Simulation summary

| Compound | Case | Method | Remark | Defect charge q stable over the whole Si0.75Ge0.25 bandgap [e] |
|---|---|---|---|---|
| regular Si-Si bond with added H and OH near the interface of SiO2 on Si0.75Ge0.25(001) strained to Si | 1.6 Å into the Si0.75Ge0.25 from interface 1 | HSE | one site in one model; shallow levels aren't counted; a lower structure may be missing; its depth differs with its charge | 0.00 |